Simulation summary

With transition-state theory on RPBE//r²SCAN+rVV10, we obtain for the etch step (*Si)2SiF2 + HF(g) → (*Si)SiF3 + *SiH (HF breaking the Si-Si back bond; once the site has reacted with 1 F2) on Si(111), with one F on each top Si atom (1.15 nm² cell) (remark: r2SCAN+rVV10 missed its lab check on barriers; an adsorbed atom starts beneath the surface) a log10 of the reaction rate per free site (s⁻¹) from the gas at 1 Torr and 25 °C of -22.4, a log10 of the reaction rate per free site (s⁻¹) from the gas at 1 Torr and 250 °C of -11.7 and a log10 of the reaction rate per free site (s⁻¹) from the gas at 1 Torr and 600 °C of -5.9.

Calculations on the etch step (*O)SiF3 + NH3(g) → *OH + SiF3(NH2)(g) (NH3 breaking the last Si-O back bond; once the site has reacted with 1 HF) on low-quartz SiO2 (0001) surface covered with geminal silanols at 9.7 OH groups per nm² (computational cell spanning 1.44 nm² in the surface plane) with transition-state theory on HSE06-D3(BJ)//r²SCAN+rVV10 with a CCSD(T) cluster correction (remark: r2SCAN+rVV10 missed its lab check on barriers; a higher saddle may lie on the way; the products lie above the transition state) yield a log10 of the reaction rate per free site in s⁻¹ from the gas phase at 1 Torr and 250 °C of -5.4, a log10 of the reaction rate per free site in s⁻¹ from the gas phase at 1 Torr and 600 °C of -2.3, a log10(k/s⁻¹) for barrier crossing from the adsorbed state at 25 °C of -12.5, a log10(k/s⁻¹) for barrier crossing from the adsorbed state at 250 °C of -1.9 and a log10(k/s⁻¹) for barrier crossing from the adsorbed state at 600 °C of 3.6.